HSEsol predicts that In2Ga4Al6As3P9 (P1) (remark: doubtful: it includes the strain energy of another functional's geometry) has a mixing energy relative to InGa2Al3As6 and InGa2Al3P6 in the P1 structure of 3.778 meV/atom.